Calculations on Ni2Mn3Ti(PO4)6 (P1) with r2SCAN+U yield an elastic stiffness C45 of 0.2 GPa, an elastic stiffness C46 of 15.8 GPa and an elastic stiffness C56 of 0.2 GPa.
With r2SCAN, we obtain for Pd₂BiSb (P-6m2) a reflectivity (450 nm) of 58 %, a reflectivity (550 nm) of 67 %, a reflectivity (633 nm) of 73 % and a reflectivity (650 nm) of 74 %.